Simulation summary

With PET-OMat-S (machine-learned potential), we obtain for P substituting for Si (site 4 of 6) in Si6Ge5Sn (space group P3m1) (1 in 18) a substitutional energy of -0.36 eV.
Calculations on W3MoS6Se2 (space group Cm) with r²SCAN+rVV10 yield a theoretical largest energy gap near the Fermi level of 0.904 eV and a theoretical energy of the lowest unoccupied state relative to the highest occupied state of 0.904 eV.
With PET-OMAD-S (machine-learned potential), we obtain for ordered Sn0.375Si0.125Ge0.5 (space group P-43m) a mean atomic volume of 26.5 Å³ per atom.
With DFT (PBEsol), we obtain for palladium tetrafluoride (space group I4_1md) a theoretical largest energy gap near the Fermi level of 0.774 eV and a theoretical energy of the lowest unoccupied state relative to the highest occupied state of 0.774 eV.
With DFT (PBE), we obtain for CoNiSi4 (space group R-3m) a mean density of states in a window of roughly ±0.4 eV centred on E_F of 0.177 states/eV per atom.
Calculations on HfTiC2 (space group R-3m) with DFT (r2SCAN) yield a lattice constant a of 3.181 angstrom and a lattice constant c of 15.52 angstrom.
Calculations on neutral Si(Ge) (next to 4 Ge) in ordered Si0.375Ge0.625 (space group P-43m) (32-atom cell, Ge-rich growth conditions) with DFT (PBE) yield a defect formation energy of -0.02 eV.
With DFT (PBEsol), we obtain for a (11-20) slab of CoCuSi4 (space group R-3m) (3.8 Å thick) a workfunction of 4.61 eV.
With r²SCAN+rVV10, we obtain for a (100) slab of LiFeP (space group P4/nmm) (9.1 Å thick) (remark: doubtful) a mean density of states in a window of roughly ±0.2 eV centred on E_F of 0.545 states/eV per atom.
With rev-vdW-DF2, we obtain for In4GaAs3Sb2 (space group Cm) a mean atomic volume of 31.0 Å³ per atom.
Calculations on neutral Mo(Ti) in TiMoC2 (space group R-3m) (28-site supercell) with DFT (PBE) yield a mean radial displacement of the defect's first coordination shell (positive outward) of 0.012 angstrom and a largest atomic shift in the host crystal of 0.041 angstrom.
With DFT (PBEsol), we obtain for W substituting for Zr in Hf3Zr2N5 (space group C2/m) (1 in 6) a mean density of states in a window of roughly ±0.4 eV centred on E_F of 0.318 states/eV per atom.
With DFT (PBEsol), we obtain for the (100) surface of W2Co2BAs (space group Pmn21) (5.1 Å film) a theoretical E_g of 0.00 eV.
Calculations on the (110) surface of Fe2PtPd (space group Pmmm) (8.7 Å film) with WC yield a magnetic moment per atom of 1.70 μB/atom.
With DFT (PBEsol), we obtain for a (111) slab of La2MnGa6 (thickness: approx. 10 Å, indexing: ordered cell) a mean density of states in a window of roughly ±0.2 eV centred on E_F of 0.602 states/eV per atom, a spin polarization ratio near the Fermi energy of 9.34 % and a maximum local spin moment of 2.488 Bohr magnetons.
With DFT (PBEsol), we obtain for a neutral Ga vacancy (site 4 of 4) in InGa4AlN6 (space group Cm) (36-atom cell, from the pure elements) (remark: doubtful: it includes the strain energy of another functional's geometry) a defect formation energy of 7.70 eV.